We ran PBEsol on the (1 0 0) surface plane of In2Al3P5 (Imm2) (6.0 Å film) and found that its γ_surf is 0.91 J/m^2.
We ran PET-OMAD-S (machine-learned potential) on the (001) surface of AuInSn (C2/m) (5.8 Å film) and found that its γ_surf is 0.39 J/m^2.
When the (1 0 0) surface plane of CsAg3S2 (C2/m) (7.3 Å film) is calculated with r2SCAN, the γ_surf is 0.47 J/m^2.
We ran PET-MAD-S 1.6 (machine-learned potential) on the (11-20) surface plane of delafossite LaCuO2 (7.6 Å film) and found that its γ_surf is 0.82 J/m^2.
We ran PET-OMat-S (machine-learned potential) on the (0001) surface plane of hcp nickel (P63/mmc) (4.1 Å film) and found that its γ_surf is 1.93 J/m^2. In experiments on Ni (Fm-3m), the mean surface energy is 1.73 J/m².
We ran PBE on the (0 0 1) surface plane of rutile tungsten(IV) oxide (P42/mnm) (4.1 Å film) and found that its γ_surf is 1.71 J/m^2.
We ran PET-MAD-S 1.6 (machine-learned potential) on the (001) surface of tetragonal scheelite BiVO4 (I41/a) (5.8 Å film) and found that its γ_surf is 0.39 J/m^2.
When the (0 0 1) surface plane of B1 baria (5.5 Å film) is calculated with WC (remark: doubtful: it includes the strain energy of another functional's geometry), the γ_surf is 0.29 J/m^2.
We ran PBE on the (1 1 0) surface plane of ZrTiN2 (P4/mmm) (8.9 Å film) and found that its γ_surf is 1.24 J/m^2.
When the (1 0 0) surface plane of eta2-AlCu (C2/m) (13.9 Å film) is calculated with PBE, the γ_surf is 1.33 J/m^2.
We ran PBE on the (0 0 1) surface plane of MnP-type zirconium monotelluride (Pnma) (7.0 Å film) and found that its γ_surf is 0.73 J/m^2.
We ran PBE on the (1 0 0) surface plane of Si5C (Imm2) (5.3 Å film) (remark: doubtful: it includes the strain energy of another functional's geometry) and found that its γ_surf is 1.39 J/m^2.
We ran PBEsol on the (1 1 0) surface plane of Ti2MoAl (Fm-3m) (4.4 Å film) and found that its γ_surf is 2.30 J/m^2.
We ran MACE-MPA-0 (machine-learned potential) on the (0 0 1) surface plane of scheelite-type zirconium(IV) silicate (10.5 Å film) and found that its γ_surf is 0.82 J/m^2.
When the (11-20) surface plane of cadmium silicon diarsenide (CdSiAs2) (R3m) (4.2 Å film) is calculated with LDA (remark: doubtful: it includes the strain energy of another functional's geometry), the γ_surf is 0.38 J/m^2.
We ran PET-OMat-S (machine-learned potential) on the (1 1 0) surface plane of MoRu (Pm-3m) (6.6 Å film) and found that its γ_surf is 2.01 J/m^2.
We ran WC on the (0 1 0) surface plane of Li2TaNbN4 (C2/m) (6.1 Å film) (remark: doubtful: it includes the strain energy of another functional's geometry) and found that its γ_surf is 1.96 J/m^2.
We ran LDA on the (11-20) surface plane of InGa4P5 (R3m) (3.9 Å film) (remark: doubtful: it includes the strain energy of another functional's geometry) and found that its γ_surf is 0.77 J/m^2.
When the (0 0 1) surface plane of Li2MnCoAs2 (P-4m2) (12.4 Å film) is calculated with PET-OMat-S (machine-learned potential), the γ_surf is 0.29 J/m^2.
We ran PET-OMat-S (machine-learned potential) on the (0 0 1) surface plane of IrPd2NiGe2 (P-4m2) (12.7 Å film) and found that its γ_surf is 1.08 J/m^2.
When the (11-20) surface plane of titanium monoarsenide (TiAs) (P63/mmc) (3.6 Å film) is calculated with PET-OMat-S (machine-learned potential), the γ_surf is 0.89 J/m^2.
When the (11-20) surface plane of AlYO3 (P3m1) (6.6 Å film) is calculated with SevenNet-0 (machine-learned potential), the γ_surf is 0.25 J/m^2.
When the (1 0 0) surface plane of Sr2HfTiO6 (I4/m) (11.2 Å film) is calculated with PBE (remark: doubtful: it includes the strain energy of another functional's geometry), the γ_surf is 1.07 J/m^2.
We ran PBEsol on the (1 1 0) surface plane of RuTi (Pm-3m) (12.8 Å film) (remark: doubtful: it includes the strain energy of another functional's geometry) and found that its γ_surf is 2.84 J/m^2.
We ran r2SCAN on the (001) surface of Pd4Se (P-421c) (11.3 Å film) (remark: doubtful: it includes the strain energy of another functional's geometry) and found that its γ_surf is 1.25 J/m^2.
When the (10-11) surface plane of CaMg2Sb2 (P-3m1) (17.7 Å film) is calculated with PBE (remark: doubtful: it includes the strain energy of another functional's geometry), the γ_surf is 0.72 J/m^2.
When the (1 0 0) surface plane of Ni2InSb (Pmn21) (3.8 Å film) is calculated with PBE, the γ_surf is 0.84 J/m^2.
When the (0 0 1) surface plane of sodium lanthanum oxide (NaLaO2) (I41/amd) (8.5 Å film) is calculated with PBE (remark: doubtful: the cell isn't fully relaxed), the γ_surf is 0.52 J/m^2.
We ran PBEsol on the (1 0 0) surface plane of zirconium titanate (ZrTiO4) (I-4m2) (3.9 Å film) and found that its γ_surf is 0.66 J/m^2.
We ran PBEsol on the (1 0 0) surface plane of β-tin-type indium monoantimonide (I-4m2) (8.7 Å film) and found that its γ_surf is 0.42 J/m^2.
When the (0 0 1) surface plane of Te11Se (C2) (17.7 Å film) is calculated with LDA (remark: doubtful: it includes the strain energy of another functional's geometry), the γ_surf is 0.57 J/m^2.
We ran WC on the (10-10) surface plane of Mg2Zn (P-62m) (9.3 Å film) (remark: doubtful: it includes the strain energy of another functional's geometry) and found that its γ_surf is 0.92 J/m^2.